{"formula": "Ti-doped t-ZrO2 (P42/nmc, 9.38% Ti on cation sites)", "case": "no applied stress, one SQS realization with cell contents Zr29Ti3O64", "xc": "r²SCAN", "remark": "not checked against measurements; the cell is held, and may deform if free", "mean optical permittivity": 5.15}
{"formula": "Ge", "sg": "Fd-3m", "case": "extrinsic stacking fault on (111)", "xc": "HSE06 on r2SCAN geometries", "remark": "not checked against measurements", "fault energy [mJ/m²]": 64.5}
{"formula": "near-interfacial O_i defect in an a-HfO2/a-In3GaZn2O8 stack", "case": "5.8 Å into the amorphous In3GaZn2O8 from interface 2, bonded to 1 O at charge +2, bonded to 1 Ga + 2 In + 1 Zn at charge -2", "xc": "r²SCAN", "remark": "one site in one model; a metastable level in HSE06; the glass itself may hold the carrier; includes a wider rearrangement of the stack; the defect moves or rebonds away from this site; not converged with the cell's size; the same calculation in HSE06 missed its lab check", "transition level above valence band of amorphous In3GaZn2O8 (+2/+1) [eV]": 0.01}
{"formula": "Ru(0001) (clean surface)", "case": "surface Ru atom (bonded to 9 Ru, and to C and Ru of the adsorbate; level with the adsorbate-free surface's top heavy atom) beside intact adsorbed (benzene)(1,3-cyclohexadiene)ruthenium, surface coverage 0.99 nm⁻²", "xc": "r2SCAN ΔSCF on r2SCAN+rVV10 geometries", "remark": "its lab check passed, but had no case like this; partly dissociated, with a bond stretched by over 18%; at best metastable, as a reacted form is lower", "core-level Ru 3d5/2 binding energy (from the Fermi level, calibrated to one measured line) [eV]": 279.73, "core-level Ru 3d5/2 binding-energy shift (relative to the substrate's own line) [eV]": -0.27, "initial-state part of the Ru 3d5/2 shift (relative to the substrate's own line) [eV]": -0.26, "final-state (screening) part of the Ru 3d5/2 shift (relative to the substrate's own line) [eV]": -0.01}
{"formula": "gas-phase dissociation Si(CH2SiMe3)F3⁺ → Si(CH2SiMe3)F2 + F⁺", "xc": "ωB97M-V//ωB97X-D3(BJ)", "remark": "not checked against measurements", "dissociation energy at 0 K [eV]": 14.86}
{"formula": "CH3C(CH)NCCHN adsorbate on the Al/Co-terminated CoAl(110) facet", "xc": "rev-vdW-DF2", "shortest bond from adsorbate C to surface Co [Å]": 1.96, "shortest bond from adsorbate C to surface Al [Å]": 1.96, "shortest bond from adsorbate N to surface Al [Å]": 1.88, "shortest bond from adsorbate N to surface Co [Å]": 1.94, "longest C-C bond length within the adsorbate [Å]": 1.50, "longest C-N bond length within the adsorbate [Å]": 1.43}
{"formula": "bare Mo(110) slab", "case": "reaction SiMe3(NHSiMe3) → hmds* + H* (by N-H scission; SiMe3(NHSiMe3) = hexamethyldisilazane), 1.12 nm² supercell, gas pressure 10 Pa", "xc": "transition-state theory on optB88-vdW//r2SCAN+rVV10", "remark": "r2SCAN+rVV10 missed its lab check on sticking probabilities; with estimated vibrations", "log10 of the rate constant of the reaction from the adsorbed state in s⁻¹ (250 °C)": 6.7}
{"formula": "amorphous InGaZnO4", "case": "O atom (bonded to 2 Ga and 1 Zn; 3.03 Å from the defect) at an O vacancy holding one H (charge +1; as H on metal; the missing O was bonded to 1 Ga and 3 Zn; nearest metals Zn at 1.8 Å, Zn at 1.9 Å, Zn at 2.6 Å, Ga at 3.0 Å and In at 3.4 Å)", "xc": "LAK on r2SCAN geometries", "remark": "such values missed their lab check; a learned potential made the glass; the sign means little, as η is near 1", "quadrupole coupling C_Q of ¹⁷O [MHz]": 4.18}
{"formula": "H-covered 4H-SiC(0001) with bilayer steps, apart from the reacting sites", "case": "reaction SiCl4(g) → SiCl3* + Cl* (dissociative adsorption) at two neighbouring atoms of a step's edge (bare C and bare C), slab model with a 2.62 nm² lateral cell", "xc": "r2SCAN+rVV10", "zero-point correction to the activation barrier (from the adsorbed state) [eV]": 0.01, "zero-point correction to the transition-state energy (relative to the separated reactants) [eV]": 0.02, "zero-point correction to the adsorption energy before reaction [eV]": 0.01, "zero-point correction to the reaction energy (from the separated reactants to the product) [eV]": 0.05}
{"formula": "alpha-quartz SiO2", "sg": "P3221", "case": "S on O's site, charge 0", "xc": "r²SCAN", "remark": "such values missed their lab check", "initial-state O 1s binding-energy shift from the perfect crystal (one atom 2.8 Å from the defect's centre) [eV]": -0.06, "initial-state O 1s binding-energy shift from the perfect crystal (one atom 2.9 Å from the defect's centre, the lower in value of 2 sorts there) [eV]": 0.01, "initial-state O 1s binding-energy shift from the perfect crystal (one atom 2.9 Å from the defect's centre, the higher in value of 2 sorts there) [eV]": 0.09, "initial-state O 1s binding-energy shift from the perfect crystal (mean over 2 atoms 3.1 Å from the defect's centre, the 3rd highest in value of 3 sorts there) [eV]": -0.04, "initial-state O 1s binding-energy shift from the perfect crystal (mean over 3 atoms 3.1 Å from the defect's centre, the 2nd highest in value of 3 sorts there) [eV]": 0.04, "initial-state O 1s binding-energy shift from the perfect crystal (one atom 3.1 Å from the defect's centre, the highest in value of 3 sorts there) [eV]": 0.19}
{"formula": "(-111)-oriented monoclinic HfO2 after surface hydroxylation (2.3 × 10¹⁴ terminal and 2.3 × 10¹⁴ bridging OH groups/cm²)", "case": "Mg atom (bonded to 6 C, and to 2 O of the surface) of intact adsorbed MgCp2, surface coverage 0.76 nm⁻²", "xc": "HSE06 ΔSCF on r2SCAN+rVV10 geometries", "remark": "its lab check passed, but had no case like this; partly dissociated, with a bond stretched by over 18%; its calibration, in a metal, may not carry over", "core-level Mg 2p3/2 binding energy (from the vacuum level of the adsorbate-free surface, calibrated to one measured line) [eV]": 55.46}
{"formula": "reaction of H2O2 with Hf(OH)2F–OHf(OH)3 (model compound for HfO2) in water that cleaves the Hf–O linkage but not the reagent's O–O bond", "case": "3 added explicit waters, c(etchant) = 1 mol/L, via initial addition of the new group to the metal", "xc": "ωB97M-V/C-PCM//B3LYP-D4", "remark": "this method missed its lab check; in ωB97M-V/SMD it lies below a neighboring minimum, so is no barrier from that side; includes the metal's uptake of water; the metal may hold too few waters; forms with a further bridge, which can be much lower, were left out", "Gibbs energy of the second transition state relative to the separated reactants (H transfer, 25 °C) [kJ/mol]": -125.5, "Gibbs energy of the fourth transition state relative to the separated reactants (Hf-O forms and H transfer, 25 °C) [kJ/mol]": -97.6}
{"formula": "clean (100) surface of Si0.5Ge0.5 with a p(2×2) arrangement of buckled dimers", "case": "recoil ejection of Si from the surface, kick along the outward normal to the Si atom, which has 2 Si-Ge and 1 Si-Si bonds to the surface and lies 0.90 Å below the highest atom, 1.22 nm² cell at 0 K, one trajectory after a recoil of 6.718 eV", "xc": "r2SCAN molecular dynamics", "greatest force pulling the Si back [eV/Å]": 2.72, "rise of the Si at the greatest force [Å]": 0.71, "angle of its flight from the normal (as the Si comes clear) [degrees]": 32, "kinetic energy of its lateral motion (as the Si comes clear) [eV]": 0.06, "kinetic energy of the slab (as the Si comes clear) [eV]": 0.44, "largest displacement in the slab (as the Si comes clear) [Å]": 0.34}
{"formula": "aqueous equilibrium [TiCl(OH)(H2O)4]²⁺ + Cl⁻ + H⁺ ⇌ [TiCl2(H2O)4]²⁺ + H2O", "xc": "ωB97M-V/SMD//B3LYP-D4 with 12 explicit outer waters plus a DLPNO-CCSD(T) correction found without them", "remark": "not checked against measurements, and ωB97M-V/SMD's mean absolute error on binding constants is 1.8 log units", "log10 of the equilibrium constant at 25 °C": -9.5}
{"formula": "bare W(110) slab", "case": "bis(acetylacetonato)dioxomolybdenum adsorbed on a full inhibitor layer of aniline (bound by aniline → C6H6N* + ½ H2; 2.0 per nm²), 1.48 nm² supercell, gas pressure 10 Pa", "xc": "transition-state theory on rev-vdW-DF2//r2SCAN+rVV10", "remark": "not checked against measurements; with estimated vibrations", "log10 of the equilibrium fractional coverage by the intact molecule, ignoring reactions (250 °C)": 0.0}
{"formula": "Co(0001) (clean surface)", "case": "C atom (in C5H5Mg; bonded to H, 2 C and Mg; one of 5 alike) of reacted MgCp2 (split into C5H5Mg (on Co) and C5H5 (on Co)), surface coverage 1.19 nm⁻²", "xc": "r2SCAN ΔSCF on r2SCAN+rVV10 geometries", "remark": "not checked against measurements; other products may be lower", "initial-state part of the C 1s shift (relative to C bonded to H, 2 C and Mg in gaseous MgCp2, after adding the adsorbate-free surface's work function) [eV]": 1.12}
{"formula": "Al(N(CH3)2)3 + ScCl3 → Al(N(CH3)2)3Cl + ScCl2 (all species adsorbed, Al3Sc(111), Al/Sc termination)", "xc": "rev-vdW-DF2", "remark": "this method missed its lab check", "activation barrier from the separately adsorbed reactants [eV]": 1.25}
{"formula": "gas-phase reaction V(OMe)4 → VH(OMe)3 + HCHO", "xc": "r2SCAN-D4//PBE0-D3(BJ)", "remark": "not checked against measurements", "reaction enthalpy at 298 K [kJ/mol]": 240.0}
{"formula": "gas-phase dissociation LaMe2(OH) → LaMe(OH) + CH3", "xc": "B2GP-PLYP-D3(BJ)//ωB97X-D3(BJ)", "remark": "not checked against measurements", "bond dissociation energy at 0 K [eV]": 2.53}
{"formula": "3-atom Rh cluster on H-covered Si(100)-(2×1), each dimer atom bearing one H", "case": "best structure found, including reacted configurations", "xc": "rev-vdW-DF2", "remark": "the same calculation in r2SCAN+rVV10 missed its lab check; an atom lies within the surface; it reacts with the surface, and a lower structure may well be missing", "binding energy per atom against isolated adatoms (positive if bound) [eV]": 0.71, "energy per atom relative to the bulk metal [eV]": 0.45, "binding energy per atom against free atoms (positive if bound) [eV]": 5.66}
{"formula": "TaC", "sg": "Fm-3m", "case": "vacancy-assisted titanium migration, replacing tantalum, paired with a vacancy on the Ta sublattice, rich limits from elemental solids or vacancy formation energy falling to zero, secondary compounds ignored", "xc": "r²SCAN", "remark": "this method missed its lab check; diffusion in real samples may be far faster", "activation energy of diffusion with equilibrium vacancies (Ta-rich) [eV]": 8.08, "activation energy of diffusion with equilibrium vacancies (C-rich) [eV]": 7.45}
{"formula": "atomic Cl adsorbed on Al/Ir-terminated IrAl(110)", "xc": "rev-vdW-DF2", "remark": "this method missed its lab check on binding energies", "harmonic free energy of adsorption at 10 Pa (200 °C) [eV]": -2.33, "harmonic free energy of adsorption at 10 Pa (300 °C) [eV]": -2.14, "harmonic free energy of adsorption at 10 Pa (400 °C) [eV]": -1.94}
{"formula": "Si–N bond cleavage by aqueous HF2⁻ in the silicon nitride cluster model Si(NH2)F2-NH2", "case": "3 additional explicit water molecules, 1 M etchant, associative mechanism", "xc": "LC-ωPBE-D3(BJ)/SMD//B3LYP-D4", "remark": "this method missed its lab check", "Gibbs energy of the reactant complex relative to the separated reactants (25 °C) [kJ/mol]": 32.2, "Gibbs energy of the first transition state relative to the separated reactants (Si-F forms, 25 °C) [kJ/mol]": 43.6, "Gibbs energy of the first intermediate relative to the separated reactants (adduct, 25 °C) [kJ/mol]": -0.5, "Gibbs energy of the second transition state relative to the separated reactants (2 H transfers, 25 °C) [kJ/mol]": 2.9, "Gibbs energy of the second intermediate relative to the separated reactants (adduct, 25 °C) [kJ/mol]": -34.5, "Gibbs energy of the third transition state relative to the separated reactants (Si-F forms, 25 °C) [kJ/mol]": -2.6}
{"formula": "polar Pca2₁ ZrO2 containing Sc on 18.8% of cation sites together with compensating O-site vacancies on 4.69% of O sites", "case": "no applied stress, one quasirandom Zr26Sc6O61 supercell, lowest-energy route found for polarity inversion of 32 f.u., path unconstrained", "xc": "HSE06 on r2SCAN+rVV10 geometries", "remark": "not checked against measurements; a more distorted form of the stress-free polar phase is lower", "switching barrier [meV per formula unit]": 13.9}
{"formula": "zinc-blende AlAs", "sg": "F-43m", "case": "vacancy of As, in its lowest form at each charge", "xc": "r²SCAN", "remark": "not checked against measurements", "transition level above valence band (+3/+1) [eV]": 0.06, "pressure coefficient of the transition level's height above the valence band (+3/+1) [meV/GPa]": -93, "pressure coefficient of the transition level's depth below the conduction band (+3/+1) [meV/GPa]": 74}
{"formula": "Σ51 (117)[1-10] symmetric tilt grain boundary in diamond-cubic C", "xc": "GGA-PBEsol", "remark": "from thin grains and few k-points, so it can be tenths of an eV off; a lower structure may exist; the cell has a built-in field", "highest occupied level relative to the bulk valence band maximum [eV]": -0.36, "lowest empty level relative to the bulk conduction band minimum [eV]": -0.64}
{"formula": "RP-phase Sr4Ti3O10 with 1 Sn_Ti per 2 f.u.", "case": "C2/m, fully optimized at zero pressure, axes referred to the Ruddlesden-Popper aristotype, a ≤ b", "xc": "PBEsol on r2SCAN+rVV10 geometries", "remark": "not checked against measurements", "mean Born effective charge of Sn along a [e]": 5.01, "mean Born effective charge of Sn along b [e]": 5.02, "mean Born effective charge of Sn along c [e]": 4.67, "mean Born effective charge of O along a [e]": -2.94, "mean Born effective charge of O along b [e]": -2.94, "mean Born effective charge of O along c [e]": -2.80}
{"formula": "amorphous In-Ga-Zn oxide (In:Ga:Zn = 1:2:1)", "case": "O atom (bonded to 1 In, 2 Ga and 1 Zn; 3.04 Å from the defect) at interstitial H (charge +1; as a hydroxyl; nearest metals Ga at 2.4 Å, Ga at 2.4 Å, Zn at 2.4 Å, Ga at 2.7 Å and Zn at 2.9 Å)", "xc": "HSE06 on r2SCAN geometries", "remark": "such values missed their lab check; a learned potential made the glass", "quadrupole coupling C_Q of ¹⁷O [MHz]": -1.86}
{"formula": "the gas-phase reaction WCl4(NMe2)2 → WCl4(NMe2) + NMe2", "xc": "PBE0-D3(BJ)", "remark": "not checked against measurements", "bond dissociation enthalpy at 298 K [kJ/mol]": 192.3, "reaction entropy at 298 K and 1 bar [J/(mol K)]": 201}
{"formula": "rutile SnO2", "case": "aluminum interstitial defect (Al_i)", "xc": "HSE", "distance from the Al atom to its nearest neighbour, O (charge +3) [Å]": 1.79}
{"formula": "clean α-Al2O3(0001)", "case": "F atom (in F4Mo; bonded to Mo; one of 3 alike) of reacted MoF6 (split into F4Mo (on Al and O) and 2 × F (on Al)), surface coverage 0.73 nm⁻²", "xc": "r2SCAN+rVV10", "remark": "other products may be lower", "bond length F-Mo [Å]": 1.83, "height above the adsorbate-free surface's top heavy atom [Å]": 2.2}
{"formula": "gaseous NH2Br", "xc": "PBE0-D3(BJ)", "dipole moment [D]": 1.76, "HOMO energy [eV]": -7.35, "computed HOMO-LUMO gap [eV]": 5.93, "zero-point energy [kJ/mol]": 68.4, "standard entropy at 298 K [J/(mol K)]": 252, "harmonic wavenumber of the strongest infrared band [cm-1]": 1020}